Calculated properties

Q: What does r2SCAN molecular dynamics give for the recoil ejection of AlCl from the surface of α-Al<sub>2</sub>O<sub>3</sub>(0001) (initially bare) modified by replacing O with 2 Cl, 2.9 nm⁻² (kick along the outward normal to the group fragment of 1 Al and 1 Cl as a whole with ligands that it shared with its neighbours, which has 3 Al-O and 1 Cl-Al bonds to the surface and whose Al lies 2.31 Å below the highest atom, 1.37 nm² cell at 0 K, one trajectory after a recoil of 22.56 eV)?
A: The rise of the fragment of 1 Al and 1 Cl (at 60.58 fs) is 3.52 Å, the rise of the fragment of 1 Al and 1 Cl (at 72.69 fs) is 4.04 Å, the rise of the fragment of 1 Al and 1 Cl (at 85.25 fs) is 4.58 Å and the rise of the fragment of 1 Al and 1 Cl (at 96.45 fs) is 5.05 Å.